crystal & case & functional & remark & shortest bond length O-Hf [Å] & longest bond length O-Hf [Å] & bond length O-Zr (to the adsorbate) [Å] \\
\hline
OH-terminated m-HfO₂(1̄11) (terminal OH: 2.3 nm⁻², bridging OH: 2.3 nm⁻²) & surface O atom (bonded to 3 Hf, and to Zr of the adsorbate; 1.5 Å below the adsorbate-free surface's top heavy atom) beside the adsorbed product of the step O-H* + O-Zr(NMe2)3* → (O)2Zr(NMe2)2* + HNMe2 (earlier: Zr(NMe2)4 binds at O-H and loses NMe2 as HNMe2), surface concentration Γ = 0.76 nm⁻² & r2SCAN+rVV10 & the product may have lower forms & 2.14 & 2.23 & 2.38 \\